Computed values

bismuth aluminum oxide Bi3AlO (No. 221) by MACE-MPA-0 (machine-learned potential) => speed of sound (longitudinal, polycrystalline) 3.162 km s⁻¹, transverse wave speed cT in a polycrystalline solid 1.028 km s⁻¹, θD^el 117.6 K